With PBEsol, we obtain for manganese occupying aluminum sites at a Σ7 (321)/[-111] symmetrical tilt boundary in NiAl with the CsCl structure (1.09 solute atoms per nm²) a magnetic moment of the Mn solute of 3.45 μB.